Relaxed structures from a DFT study of interstitial B at the Si core of the basal 90° Shockley partial in SiC (P63mc)

They can include metastable forms and reference structures, such as a clean host or a free molecule. Learned potentials proposed many of the starting structures, and made any amorphous part.

The defect in the dipole's cell (BC448Si448, charge +2, net moment 1 μB), relaxed in r2SCAN:
897
Lattice="19.5527 -20.1928 -1.5565 17.7566 20.1928 1.5522 0 0 12.3107" pbc="T T T"
Si 8.975 -2.385 -0.184
C 8.891 -5.503 -0.063
C 17.583 -17.966 -0.004
Si 19.377 -17.341 -0.002
C 19.455 -15.449 -0.006
Si 15.944 -14.792 -0.005
Si 21.246 -14.823 -0.008
C 15.97 -12.905 -0.007
C 21.283 -12.921 -0.012
Si 14.208 -12.272 -0.01
Si 19.513 -12.288 -0.01
Si 24.853 -12.312 -0.02
C 14.204 -10.402 -0.012
C 19.52 -10.396 -0.011
C 24.866 -10.397 -0.015
Si 12.43 -9.788 -0.015
Si 17.742 -9.766 -0.011
Si 23.085 -9.757 -0.012
Si 28.434 -9.766 -0.018
C 12.412 -7.917 -0.02
C 17.721 -7.874 -0.01
C 23.079 -7.841 -0.011
C 28.443 -7.83 -0.015
Si 8.883 -7.35 -0.036
Si 14.171 -7.282 -0.012
Si 19.489 -7.243 -0.01
Si 24.861 -7.2 -0.011
Si 30.239 -7.216 -0.018
C 14.131 -5.406 -0.009
C 19.436 -5.351 -0.008
C 24.837 -5.276 -0.008
C 30.267 -5.293 -0.02
Si 10.645 -4.886 -0.019
Si 5.411 -4.811 -0.02
Si 15.874 -4.749 -0.006
Si 21.198 -4.71 -0.009
Si 32.095 -4.702 -0.008
Si 26.625 -4.613 0.015
C 10.654 -3.056 -0.009
C 5.493 -2.926 -0.017
C 15.775 -2.857 0.002
C 21.083 -2.813 -0.008
C 32.18 -2.799 -0.006
C 26.587 -2.626 0.048
Si 13.987 -2.254 0.004
Si 3.794 -2.238 0.014
Si 19.258 -2.199 -0.003
Si 24.647 -2.12 0.004
Si 30.411 -2.123 0.002
C 13.785 -0.367 0.029
C 19.043 -0.314 0.006
C 36.012 -0.305 0.005
C 30.743 -0.241 0.024
C 4.058 -0.345 0.076
Si 5.936 0.243 0.126
Si 11.99 0.229 0.072
Si 27.27 0.587 0.616
Si 9.406 0.204 1.202
C 8.073 -3.027 1.363
Si 25.079 0.532 1.416
C 8.967 2.095 1.414
C 20.235 -17.98 1.54
C 22.12 -15.465 1.532
C 16.809 -15.431 1.534
Si 23.921 -14.851 1.523
Si 18.589 -14.806 1.532
C 13.325 -12.88 1.531
C 18.624 -12.912 1.53
C 23.953 -12.938 1.522
Si 16.859 -12.279 1.529
Si 22.179 -12.296 1.526
C 11.549 -10.408 1.525
C 16.86 -10.398 1.528
C 22.191 -10.393 1.527
C 27.54 -10.408 1.52
Si 9.773 -9.802 1.52
Si 15.085 -9.775 1.527
Si 20.409 -9.763 1.528
Si 25.761 -9.757 1.523
C 9.765 -7.941 1.509
C 15.063 -7.894 1.526
C 20.393 -7.861 1.529
C 25.764 -7.829 1.526
Si 11.53 -7.323 1.525
Si 16.824 -7.257 1.529
Si 22.167 -7.228 1.529
Si 27.55 -7.192 1.526
C 6.258 -5.455 1.516
C 11.51 -5.464 1.529
C 16.773 -5.372 1.532
C 22.122 -5.329 1.529
C 27.56 -5.258 1.532
Si 8.031 -4.875 1.457
Si 13.242 -4.787 1.529
Si 18.525 -4.728 1.532
Si 23.892 -4.678 1.53
Si 29.393 -4.663 1.532
C 2.892 -2.871 1.544
C 13.168 -2.897 1.542
C 18.413 -2.834 1.537
C 23.785 -2.778 1.529
C 29.469 -2.76 1.541
Si 6.375 -2.357 1.528
Si 11.396 -2.311 1.526
Si 16.607 -2.218 1.543
Si 21.936 -2.178 1.531
Si 33.137 -2.181 1.542
C 21.697 -0.293 1.531
C 33.392 -0.287 1.541
Si 19.886 0.33 1.54
Si 35.186 0.335 1.546
C 19.722 2.221 1.54
C 24.914 2.381 1.542
Si 5.184 2.797 1.547
Si 10.751 2.756 1.516
Si 16.148 2.822 1.546
Si 21.458 2.871 1.536
C 5.249 4.698 1.537
C 10.687 4.66 1.531
C 16.065 4.712 1.542
C 21.393 4.751 1.54
Si 7.057 5.306 1.509
Si 12.467 5.315 1.539
Si 17.832 5.357 1.541
Si 23.139 5.411 1.542
Si 28.428 5.469 1.549
C 7.077 7.23 1.526
C 12.443 7.226 1.54
C 17.797 7.251 1.541
C 23.117 7.285 1.541
C 28.425 7.325 1.543
Si 10.654 7.851 1.537
Si 16.011 7.87 1.542
Si 21.338 7.892 1.541
Si 26.65 7.922 1.541
C 10.658 9.772 1.54
C 16.007 9.764 1.543
C 21.329 9.767 1.541
C 26.643 9.778 1.534
Si 14.23 10.399 1.543
Si 19.557 10.398 1.542
Si 24.867 10.388 1.537
C 14.253 12.307 1.546
C 19.573 12.287 1.545
C 24.867 12.252 1.534
Si 16.044 12.927 1.547
Si 21.348 12.901 1.542
C 21.391 14.781 1.544
Si 27.685 -2.094 1.607
C 11.155 -0.421 1.593
C 1.348 -0.317 1.558
C 16.391 -0.332 1.563
Si 3.157 0.303 1.572
Si 14.566 0.285 1.586
Si 29.998 0.398 1.588
C 3.354 2.194 1.555
C 14.38 2.177 1.551
C 30.094 2.291 1.573
Si 31.874 2.9 1.558
Si 26.649 3.02 1.604
C 31.923 4.78 1.55
C 26.663 4.858 1.566
C 16.099 14.822 1.551
Si 17.897 15.448 1.552
C 18.009 17.345 1.56
Si 16.264 17.991 1.559
C 6.746 -0.522 1.761
C 28.245 -0.253 1.874
C 8.278 -0.526 2.473
Si 8.809 -2.357 2.907
Si 8.883 -7.337 3.044
C 8.879 -5.479 3.02
Si 10.619 -4.83 3.05
Si 24.681 -2.123 3.04
C 24.404 -0.236 3.002
Si 22.547 0.365 3.048
Si 7.942 2.718 2.973
C 7.954 4.642 3.027
C 17.582 -17.964 3.077
Si 19.375 -17.339 3.077
C 19.454 -15.447 3.072
Si 15.957 -14.777 3.072
Si 21.244 -14.822 3.07
C 15.977 -12.896 3.07
C 21.282 -12.92 3.066
Si 14.211 -12.272 3.07
Si 19.512 -12.287 3.069
Si 24.855 -12.314 3.058
C 14.206 -10.404 3.068
C 19.52 -10.395 3.068
C 24.867 -10.399 3.062
Si 12.432 -9.791 3.064
Si 17.742 -9.767 3.068
Si 23.084 -9.759 3.065
Si 28.434 -9.765 3.06
C 12.418 -7.926 3.059
C 17.72 -7.874 3.068
C 23.077 -7.845 3.067
C 28.444 -7.83 3.066
Si 14.173 -7.283 3.064
Si 19.489 -7.243 3.068
Si 24.858 -7.205 3.066
Si 30.239 -7.213 3.073
C 14.133 -5.407 3.064
C 19.437 -5.352 3.07
C 24.833 -5.287 3.065
C 30.267 -5.289 3.083
Si 5.411 -4.816 3.066
Si 15.873 -4.747 3.071
Si 21.199 -4.71 3.069
Si 32.097 -4.703 3.077
Si 26.622 -4.632 3.062
C 5.498 -2.939 3.075
C 10.576 -2.937 3.057
C 15.77 -2.855 3.078
C 21.087 -2.813 3.072
C 32.192 -2.803 3.089
C 26.574 -2.693 3.051
Si 3.788 -2.247 3.084
Si 13.977 -2.248 3.086
Si 19.263 -2.201 3.075
Si 30.43 -2.114 3.087
C 13.697 -0.367 3.141
C 3.973 -0.349 3.116
C 19.059 -0.315 3.079
C 36.019 -0.304 3.092
C 30.847 -0.243 3.083
Si 5.768 0.241 3.15
Si 0.518 0.321 3.104
Si 17.246 0.312 3.089
Si 32.6 0.364 3.088
C 6.069 2.131 3.07
C 11.661 2.12 3.087
C 17.069 2.204 3.082
C 22.35 2.249 3.076
C 32.721 2.257 3.091
C 27.536 2.383 3.14
Si 2.492 2.831 3.098
Si 13.45 2.782 3.09
Si 18.819 2.845 3.078
Si 24.057 2.94 3.088
Si 34.499 2.874 3.087
Si 29.292 3.015 3.098
C 13.375 4.681 3.08
C 18.739 4.73 3.079
C 24.027 4.805 3.09
C 29.301 4.857 3.085
Si 9.758 5.277 3.065
Si 15.153 5.335 3.081
Si 20.493 5.378 3.078
Si 31.076 5.444 3.086
Si 25.772 5.465 3.095
C 9.758 7.208 3.074
C 15.121 7.239 3.081
C 20.462 7.264 3.079
C 25.766 7.321 3.084
Si 7.978 7.86 3.068
Si 13.332 7.858 3.081
Si 18.68 7.88 3.08
Si 23.989 7.914 3.079
Si 29.312 7.927 3.082
C 13.332 9.766 3.082
C 18.672 9.766 3.081
C 23.982 9.774 3.077
Si 11.555 10.414 3.08
Si 16.898 10.398 3.082
Si 22.209 10.395 3.079
C 11.571 12.341 3.084
C 16.92 12.296 3.085
C 22.217 12.273 3.08
Si 13.372 12.945 3.085
Si 18.702 12.918 3.085
Si 23.991 12.872 3.073
C 13.418 14.847 3.089
C 18.757 14.807 3.089
Si 20.543 15.428 3.086
Si 15.232 15.461 3.091
C 15.339 17.361 3.097
Si 18.918 17.979 3.1
Si 11.818 0.219 3.188
Si 27.905 0.589 3.488
Si 8.34 0.214 4.295
C 8.059 -3.006 4.497
Si 30.025 0.553 4.54
C 8.796 2.082 4.504
C 20.23 -17.978 4.617
Si 22.04 -17.359 4.617
C 22.118 -15.464 4.608
C 16.805 -15.434 4.612
Si 23.92 -14.85 4.599
Si 18.587 -14.808 4.612
C 13.321 -12.888 4.608
C 18.622 -12.913 4.609
C 23.953 -12.938 4.597
Si 16.858 -12.28 4.61
Si 22.178 -12.297 4.604
C 11.549 -10.409 4.603
C 16.859 -10.398 4.608
C 22.191 -10.395 4.604
C 27.539 -10.411 4.597
Si 9.773 -9.803 4.597
Si 15.084 -9.774 4.607
Si 20.409 -9.762 4.606
Si 25.761 -9.759 4.601
C 9.766 -7.943 4.583
C 15.062 -7.892 4.605
C 20.394 -7.86 4.607
C 25.762 -7.832 4.604
Si 11.529 -7.321 4.589
Si 16.823 -7.257 4.607
Si 22.17 -7.226 4.606
Si 27.547 -7.191 4.605
C 6.259 -5.461 4.598
C 11.508 -5.458 4.582
C 16.772 -5.372 4.609
C 22.128 -5.323 4.606
C 27.539 -5.25 4.61
Si 8.022 -4.866 4.556
Si 13.248 -4.798 4.604
Si 18.524 -4.729 4.609
Si 23.904 -4.672 4.604
Si 29.345 -4.617 4.607
C 2.894 -2.865 4.625
C 13.182 -2.919 4.614
C 18.411 -2.835 4.611
C 23.819 -2.757 4.602
C 29.343 -2.625 4.61
Si 11.415 -2.364 4.627
Si 6.379 -2.298 4.611
Si 16.608 -2.218 4.616
Si 21.953 -2.177 4.605
Si 33.146 -2.179 4.619
Si 27.391 -2.097 4.637
C 16.404 -0.332 4.622
C 21.731 -0.291 4.597
C 33.39 -0.286 4.633
Si 14.591 0.287 4.64
Si 19.898 0.331 4.611
Si 35.183 0.337 4.633
Si 25.103 0.412 4.588
C 3.368 2.189 4.64
C 14.396 2.18 4.623
C 19.719 2.22 4.616
C 24.952 2.3 4.618
C 30.152 2.402 4.631
Si 10.682 2.684 4.599
Si 5.204 2.782 4.631
Si 16.156 2.825 4.62
Si 21.453 2.871 4.612
Si 31.911 2.947 4.628
Si 26.651 3.011 4.634
C 10.654 4.619 4.61
C 5.256 4.688 4.617
C 16.07 4.714 4.618
C 21.39 4.752 4.616
C 31.944 4.812 4.624
C 26.656 4.853 4.634
Si 7.064 5.293 4.588
Si 12.45 5.295 4.616
Si 17.835 5.359 4.618
Si 23.13 5.427 4.617
Si 28.424 5.464 4.627
C 7.08 7.222 4.604
C 12.435 7.215 4.617
C 17.798 7.252 4.619
C 23.112 7.295 4.618
C 28.424 7.323 4.623
Si 10.652 7.851 4.614
Si 16.012 7.87 4.619
Si 21.334 7.896 4.618
Si 26.65 7.929 4.619
C 10.658 9.772 4.617
C 16.008 9.765 4.621
C 21.326 9.77 4.618
C 26.643 9.781 4.612
Si 14.231 10.401 4.621
Si 19.555 10.399 4.62
Si 24.867 10.392 4.614
C 14.254 12.309 4.624
C 19.572 12.287 4.623
C 24.867 12.258 4.611
Si 16.044 12.927 4.625
Si 21.347 12.901 4.62
C 16.101 14.822 4.629
C 21.39 14.78 4.623
Si 17.898 15.449 4.629
C 18.012 17.347 4.638
Si 16.267 17.992 4.639
C 6.595 -0.402 4.691
C 1.362 -0.317 4.654
C 26.852 -0.251 4.727
Si 3.184 0.298 4.675
C 11.024 -0.534 4.837
C 9.483 -0.555 5.514
Si 8.975 -2.386 5.971
Si 15.94 -14.794 6.15
Si 21.244 -14.824 6.148
C 15.968 -12.907 6.147
C 21.282 -12.922 6.144
Si 14.205 -12.276 6.148
Si 19.512 -12.289 6.147
Si 24.853 -12.313 6.136
C 14.203 -10.405 6.145
C 19.52 -10.397 6.145
C 24.865 -10.399 6.14
Si 12.429 -9.789 6.142
Si 17.742 -9.767 6.146
Si 23.083 -9.76 6.143
Si 28.434 -9.768 6.136
C 12.412 -7.917 6.137
C 17.72 -7.874 6.146
C 23.076 -7.847 6.145
C 28.445 -7.836 6.14
Si 8.883 -7.35 6.12
Si 14.171 -7.282 6.144
Si 19.488 -7.243 6.146
Si 24.856 -7.209 6.143
Si 30.238 -7.215 6.135
C 8.891 -5.503 6.093
C 14.13 -5.407 6.147
C 19.436 -5.352 6.147
C 24.83 -5.292 6.146
C 30.265 -5.291 6.132
Si 10.645 -4.886 6.137
Si 5.411 -4.811 6.135
Si 15.873 -4.749 6.149
Si 21.197 -4.71 6.144
Si 32.091 -4.698 6.145
C 10.654 -3.056 6.147
C 5.493 -2.926 6.139
C 21.083 -2.813 6.139
C 32.174 -2.791 6.144
Si 19.259 -2.2 6.147
Si 30.399 -2.115 6.133
C 19.049 -0.314 6.148
C 30.704 -0.222 6.118
Si 32.536 0.371 6.144
C 11.688 2.121 6.142
Si 7.953 2.722 6.092
Si 24.047 2.952 6.137
C 7.958 4.645 6.126
C 24.023 4.813 6.148
Si 9.759 5.281 6.144
Si 7.978 7.859 6.145
C 17.573 -17.967 6.156
Si 19.372 -17.342 6.156
C 19.452 -15.45 6.151
Si 26.619 -4.646 6.165
C 15.774 -2.858 6.156
C 26.567 -2.709 6.203
Si 13.987 -2.254 6.159
Si 3.794 -2.238 6.17
Si 24.662 -2.128 6.169
C 13.784 -0.367 6.183
C 4.058 -0.345 6.232
C 36.008 -0.304 6.174
C 24.334 -0.238 6.155
Si 11.989 0.229 6.226
Si 0.504 0.323 6.182
Si 17.233 0.311 6.163
Si 22.511 0.366 6.153
C 6.1 2.141 6.187
C 17.064 2.204 6.161
C 22.343 2.252 6.151
C 32.707 2.256 6.166
C 27.504 2.378 6.177
Si 13.462 2.794 6.153
Si 18.816 2.844 6.156
Si 34.493 2.871 6.168
Si 29.287 2.976 6.17
C 13.381 4.688 6.155
C 18.738 4.73 6.157
C 29.29 4.83 6.168
Si 15.157 5.338 6.156
Si 20.493 5.378 6.156
Si 31.069 5.433 6.162
Si 25.768 5.473 6.159
C 9.759 7.21 6.151
C 15.123 7.24 6.157
C 20.462 7.264 6.157
C 25.765 7.326 6.158
Si 13.333 7.857 6.155
Si 18.679 7.88 6.158
Si 23.987 7.916 6.157
Si 29.311 7.926 6.16
C 13.334 9.764 6.158
C 18.672 9.766 6.159
C 23.981 9.776 6.154
Si 11.557 10.409 6.157
Si 16.898 10.398 6.16
Si 22.208 10.396 6.157
C 11.577 12.33 6.161
C 16.92 12.297 6.164
C 22.217 12.272 6.158
Si 13.374 12.943 6.164
Si 18.702 12.919 6.163
Si 23.991 12.869 6.153
C 13.423 14.845 6.169
C 18.756 14.809 6.167
Si 20.543 15.431 6.166
Si 15.234 15.461 6.169
C 15.345 17.36 6.176
Si 18.919 17.979 6.182
Si 5.936 0.243 6.282
Si 27.375 0.564 6.271
Si 9.406 0.204 7.358
C 8.074 -3.027 7.519
Si 8.031 -4.875 7.613
C 28.217 -0.277 7.637
C 8.967 2.095 7.569
C 20.231 -17.981 7.696
C 22.119 -15.466 7.688
C 16.799 -15.438 7.689
Si 23.921 -14.852 7.679
Si 18.583 -14.81 7.688
C 13.319 -12.896 7.686
C 18.62 -12.915 7.685
C 23.953 -12.939 7.677
Si 16.855 -12.284 7.686
Si 22.178 -12.297 7.682
C 11.549 -10.413 7.682
C 16.859 -10.401 7.684
C 22.19 -10.395 7.682
C 27.54 -10.41 7.676
Si 9.773 -9.805 7.677
Si 15.084 -9.777 7.683
Si 20.408 -9.764 7.684
Si 25.76 -9.761 7.678
C 9.765 -7.943 7.666
C 15.063 -7.895 7.681
C 20.391 -7.863 7.685
C 25.762 -7.835 7.681
Si 11.53 -7.324 7.681
Si 16.823 -7.258 7.685
Si 22.165 -7.231 7.683
Si 27.551 -7.204 7.682
C 6.258 -5.456 7.672
C 11.51 -5.464 7.685
C 16.773 -5.372 7.687
C 22.117 -5.332 7.683
C 27.561 -5.279 7.685
Si 13.242 -4.787 7.685
Si 18.525 -4.728 7.686
Si 23.887 -4.686 7.68
Si 29.391 -4.674 7.685
C 2.892 -2.871 7.7
C 13.168 -2.897 7.697
C 18.412 -2.833 7.689
C 23.77 -2.785 7.676
C 29.461 -2.768 7.687
Si 6.375 -2.357 7.683
Si 11.396 -2.311 7.682
Si 16.606 -2.217 7.696
Si 21.925 -2.178 7.681
Si 33.12 -2.18 7.694
Si 27.665 -2.146 7.676
C 11.156 -0.421 7.748
C 1.348 -0.318 7.716
C 16.39 -0.331 7.713
C 21.672 -0.293 7.673
C 33.334 -0.283 7.701
Si 3.157 0.303 7.729
Si 14.566 0.285 7.738
Si 19.873 0.33 7.686
Si 35.159 0.337 7.706
Si 29.962 0.405 7.688
Si 25.02 0.563 7.706
C 3.354 2.194 7.712
C 14.38 2.177 7.705
C 19.717 2.222 7.694
C 30.083 2.283 7.702
C 24.896 2.407 7.692
Si 5.184 2.796 7.703
Si 10.751 2.756 7.671
Si 16.148 2.822 7.7
Si 21.452 2.874 7.692
Si 31.865 2.897 7.703
Si 26.632 3.055 7.699
C 5.249 4.697 7.693
C 10.687 4.659 7.686
C 16.066 4.712 7.696
C 21.391 4.754 7.695
C 31.917 4.776 7.702
C 26.654 4.878 7.698
Si 7.057 5.306 7.664
Si 12.468 5.314 7.694
Si 17.833 5.357 7.696
Si 23.136 5.416 7.697
Si 28.426 5.465 7.704
C 7.077 7.229 7.681
C 12.443 7.226 7.695
C 17.797 7.251 7.697
C 23.117 7.288 7.697
C 28.426 7.322 7.699
Si 10.655 7.85 7.692
Si 16.011 7.87 7.697
Si 21.337 7.893 7.696
Si 26.649 7.922 7.699
C 10.659 9.77 7.695
C 16.007 9.764 7.699
C 21.328 9.767 7.696
C 26.644 9.778 7.692
Si 14.23 10.399 7.699
Si 19.557 10.398 7.698
Si 24.866 10.388 7.693
C 14.253 12.308 7.703
C 19.573 12.287 7.701
C 24.867 12.252 7.69
Si 16.043 12.927 7.704
Si 21.348 12.901 7.698
C 16.099 14.823 7.708
C 21.391 14.781 7.7
Si 17.897 15.449 7.708
C 18.008 17.346 7.717
Si 16.262 17.992 7.717
C 6.747 -0.522 7.916
C 8.279 -0.526 8.629
Si 27.203 0.585 8.869
Si 8.81 -2.357 9.062
Si 7.942 2.718 9.128
C 17.571 -17.967 9.23
Si 19.369 -17.342 9.231
C 19.45 -15.45 9.227
Si 15.943 -14.791 9.228
Si 21.242 -14.823 9.225
C 15.97 -12.906 9.225
C 21.281 -12.921 9.222
Si 14.206 -12.28 9.225
Si 19.511 -12.289 9.224
Si 24.855 -12.315 9.213
C 14.205 -10.409 9.222
C 19.52 -10.397 9.223
C 24.867 -10.4 9.218
Si 12.432 -9.794 9.219
Si 17.741 -9.768 9.223
Si 23.084 -9.76 9.221
Si 28.434 -9.767 9.217
C 12.418 -7.928 9.214
C 17.72 -7.875 9.223
C 23.076 -7.847 9.222
C 28.443 -7.833 9.224
Si 8.883 -7.338 9.2
Si 14.173 -7.284 9.219
Si 19.488 -7.244 9.224
Si 24.856 -7.209 9.219
Si 30.238 -7.218 9.229
C 8.88 -5.479 9.175
C 14.134 -5.407 9.22
C 19.435 -5.352 9.225
C 24.828 -5.292 9.218
C 30.266 -5.296 9.237
Si 5.412 -4.817 9.221
Si 10.619 -4.83 9.205
Si 15.873 -4.747 9.226
Si 21.197 -4.711 9.223
Si 32.092 -4.702 9.232
Si 26.617 -4.649 9.202
C 5.498 -2.94 9.23
C 10.577 -2.937 9.212
C 15.771 -2.854 9.233
C 21.08 -2.815 9.224
C 32.175 -2.797 9.241
C 26.566 -2.703 9.169
Si 3.789 -2.248 9.239
Si 13.978 -2.248 9.241
Si 19.256 -2.199 9.229
Si 24.637 -2.13 9.193
Si 30.404 -2.129 9.236
C 19.043 -0.314 9.228
C 24.248 -0.254 9.192
C 36.004 -0.304 9.245
Si 17.239 0.312 9.241
Si 22.464 0.358 9.215
Si 32.525 0.365 9.25
C 6.069 2.131 9.225
C 11.661 2.12 9.242
C 17.066 2.204 9.237
C 22.336 2.249 9.234
C 32.689 2.25 9.247
C 27.49 2.37 9.208
Si 13.45 2.782 9.245
Si 18.815 2.846 9.233
Si 24.044 2.949 9.246
Si 34.481 2.868 9.245
Si 29.26 2.951 9.235
C 7.954 4.642 9.182
C 13.376 4.681 9.235
C 18.738 4.731 9.234
C 24.023 4.808 9.248
C 29.287 4.812 9.238
Si 9.758 5.277 9.22
Si 15.154 5.335 9.237
Si 20.492 5.379 9.234
Si 31.061 5.423 9.241
C 9.758 7.207 9.23
C 15.121 7.238 9.236
C 20.462 7.264 9.235
C 25.768 7.31 9.242
Si 7.978 7.859 9.224
Si 13.332 7.858 9.236
Si 18.68 7.88 9.235
Si 23.99 7.909 9.237
Si 29.31 7.92 9.239
C 13.332 9.766 9.238
C 18.672 9.766 9.237
C 23.984 9.771 9.233
Si 11.554 10.413 9.235
Si 16.898 10.398 9.238
Si 22.21 10.394 9.235
C 11.57 12.341 9.238
C 16.92 12.297 9.241
C 22.218 12.271 9.236
Si 13.37 12.946 9.24
Si 18.702 12.918 9.241
Si 23.991 12.871 9.229
C 18.756 14.808 9.245
C 13.414 14.85 9.244
Si 20.543 15.428 9.242
Si 15.228 15.464 9.246
C 13.699 -0.366 9.295
C 3.975 -0.35 9.271
C 30.701 -0.24 9.255
Si 5.769 0.24 9.305
Si 11.819 0.219 9.343
Si 0.51 0.321 9.258
Si 2.49 2.83 9.253
Si 25.775 5.45 9.252
C 15.328 17.366 9.252
Si 18.917 17.979 9.256
C 26.781 -0.244 10.457
Si 8.341 0.214 10.45
C 9.766 -7.945 10.738
Si 11.529 -7.321 10.744
C 11.508 -5.458 10.737
Si 8.022 -4.866 10.712
C 8.059 -3.006 10.652
Si 27.42 -2.153 10.746
Si 25.017 0.4 10.73
C 8.796 2.082 10.659
Si 7.064 5.293 10.744
C 20.231 -17.979 10.768
Si 22.04 -17.359 10.77
C 22.119 -15.464 10.762
C 16.801 -15.437 10.767
Si 23.92 -14.85 10.754
Si 18.585 -14.809 10.766
C 13.321 -12.893 10.765
C 18.621 -12.914 10.764
C 23.953 -12.938 10.753
Si 16.856 -12.283 10.764
Si 22.178 -12.296 10.759
C 11.549 -10.413 10.757
C 16.859 -10.4 10.762
C 22.191 -10.394 10.76
C 27.539 -10.41 10.753
Si 9.774 -9.805 10.751
Si 15.084 -9.775 10.76
Si 20.409 -9.762 10.761
Si 25.761 -9.758 10.757
C 15.062 -7.893 10.759
C 20.393 -7.86 10.762
C 25.761 -7.829 10.76
Si 16.823 -7.257 10.762
Si 22.169 -7.226 10.761
Si 27.544 -7.188 10.762
C 6.259 -5.462 10.753
C 16.772 -5.372 10.764
C 22.126 -5.325 10.762
C 27.535 -5.237 10.765
Si 13.248 -4.798 10.759
Si 18.524 -4.728 10.765
Si 23.9 -4.676 10.759
Si 29.35 -4.632 10.765
C 2.894 -2.865 10.78
C 13.183 -2.918 10.769
C 18.411 -2.834 10.768
C 23.806 -2.77 10.756
C 29.354 -2.647 10.766
Si 11.415 -2.364 10.782
Si 6.379 -2.298 10.766
Si 16.608 -2.217 10.773
Si 21.934 -2.176 10.761
Si 33.135 -2.181 10.774
C 6.596 -0.402 10.846
C 1.362 -0.318 10.804
C 16.403 -0.331 10.78
C 21.661 -0.295 10.757
C 33.355 -0.286 10.78
Si 3.184 0.298 10.828
Si 14.591 0.287 10.796
Si 19.865 0.329 10.769
Si 35.164 0.336 10.782
Si 29.961 0.482 10.819
C 3.368 2.188 10.794
C 14.395 2.18 10.779
C 19.712 2.221 10.773
C 24.943 2.281 10.769
C 30.088 2.337 10.792
Si 10.682 2.684 10.755
Si 5.204 2.782 10.786
Si 16.155 2.825 10.776
Si 21.446 2.873 10.772
Si 26.659 2.945 10.799
Si 31.87 2.916 10.787
C 10.654 4.619 10.766
C 5.256 4.687 10.773
C 16.07 4.714 10.774
C 21.388 4.753 10.774
C 26.663 4.806 10.787
C 31.922 4.787 10.782
Si 12.45 5.294 10.771
Si 17.835 5.358 10.774
Si 23.131 5.424 10.778
Si 28.425 5.438 10.784
C 7.08 7.222 10.759
C 12.435 7.215 10.773
C 17.798 7.252 10.774
C 23.113 7.292 10.775
C 28.424 7.304 10.777
Si 10.652 7.851 10.769
Si 16.012 7.87 10.774
Si 21.335 7.895 10.774
Si 26.652 7.917 10.777
C 10.658 9.772 10.773
C 16.007 9.765 10.776
C 21.327 9.768 10.774
C 26.644 9.773 10.769
Si 14.231 10.401 10.776
Si 19.556 10.398 10.776
Si 24.869 10.387 10.77
C 14.253 12.309 10.778
C 19.572 12.287 10.778
C 24.868 12.255 10.767
Si 16.044 12.928 10.78
Si 21.348 12.899 10.776
C 16.098 14.824 10.783
C 21.391 14.779 10.778
Si 17.897 15.45 10.784
C 18.006 17.349 10.793
Si 16.259 17.992 10.793
C 11.025 -0.534 10.992
B 28.031 0.107 11.114
C 9.484 -0.555 11.669
Si 7.953 2.722 12.247
C 24.258 -0.259 12.268
Si 0.505 0.322 12.33
Si 17.23 0.311 12.326
Si 22.478 0.356 12.287
Si 32.548 0.36 12.328
C 6.1 2.141 12.341
C 11.688 2.121 12.298
C 17.063 2.204 12.319
C 22.343 2.247 12.304
C 32.696 2.249 12.324
Si 13.462 2.794 12.309
Si 18.815 2.844 12.314
Si 24.055 2.94 12.304
Si 34.485 2.868 12.323
C 7.958 4.645 12.282
C 13.381 4.688 12.311
C 18.737 4.73 12.313
C 24.027 4.801 12.306
C 29.292 4.82 12.329
Si 9.759 5.281 12.3
Si 15.157 5.338 12.311
Si 20.492 5.378 12.313
Si 25.78 5.442 12.321
Si 31.065 5.427 12.323
C 9.759 7.21 12.307
C 15.123 7.24 12.312
C 20.461 7.264 12.313
C 25.77 7.304 12.314
Si 7.978 7.859 12.301
Si 13.333 7.857 12.31
Si 18.679 7.88 12.314
Si 23.992 7.907 12.313
Si 29.31 7.921 12.314
C 13.334 9.764 12.313
C 18.672 9.765 12.315
C 23.984 9.77 12.31
Si 11.557 10.409 12.313
Si 16.898 10.398 12.315
Si 22.211 10.393 12.312
C 11.576 12.329 12.317
C 16.92 12.297 12.318
C 22.218 12.27 12.313
Si 13.373 12.942 12.318
Si 18.702 12.918 12.318
Si 23.992 12.868 12.307
C 13.421 14.845 12.322
C 18.756 14.809 12.322
Si 20.543 15.43 12.32
Si 15.232 15.462 12.324
C 15.337 17.362 12.33
Si 18.918 17.979 12.335
C 27.513 2.371 12.385
Si 29.272 2.96 12.351
